{"compound": "wurtzite GaN", "space_group": "P63mc", "system": "Zn on Ga's site next to a vacancy of Ga, charge -1, spin 3/2, about C1 symmetry, nucleus: Ga with 4 N at 1.93 to 1.95 Å, 5.16 Å from the atom with the most spin", "method": "DD-PBE0 on HSE06 geometries", "remark": "the isotropic part lacks core polarization", "isotropic ⁶⁹Ga hyperfine coupling a [MHz]": -31.9, "axial ⁶⁹Ga hyperfine coupling b (A∥ = a + 2b) [MHz]": 1.04}
{"compound": "zinc-blende GaAs", "space_group": "F-43m", "system": "Se on As's site next to a vacancy of Ga, charge 0, spin 1, about Cs symmetry, nucleus: Ga with 4 As at 2.44 to 2.47 Å, 2.44 Å from the atom with the most spin, mean of 2 alike", "method": "HSE06", "remark": "the ground state is unsure; the isotropic part lacks core polarization", "isotropic ⁶⁹Ga hyperfine coupling a [MHz]": -26.2, "axial ⁶⁹Ga hyperfine coupling b (A∥ = a + 2b) [MHz]": 2.05}
{"compound": "beta-Ga2O3", "system": "pair made of F at the O position and Li at the Ga position (F_O–Li_Ga), charge +2, spin 3/2, on the Ga site with 4 O at a mean 1.84 Å and the O site with 4 Ga at a mean 2.01 Å, about Cs symmetry, nucleus: Ga with 6 O at 1.93 to 2.06 Å, 4.4 Å from the atom with the most spin, mean of 2 alike", "method": "HSE06", "remark": "the ground state is unsure; the isotropic part lacks core polarization", "isotropic ⁶⁹Ga hyperfine coupling a [MHz]": -18.5, "axial ⁶⁹Ga hyperfine coupling b (A∥ = a + 2b) [MHz]": -0.19}